First-principles data

Formula & Space group & Case & Theory & Remark & Ideal tensile strength (first peak of the true stress) [GPa] & Engineering tensile strain at the peak stress [%] \\
\hline
copper & No. 225 & ordered alloy with Pt substituting for 1 of 16 Cu atoms, charge-neutral Cu$_{15}$Pt supercell (Im-3m) under uniaxial tensile stress along [110] & r2SCAN meta-GGA & not checked against measurements; earlier instabilities weren't tested & 5.51 & 7.5 \\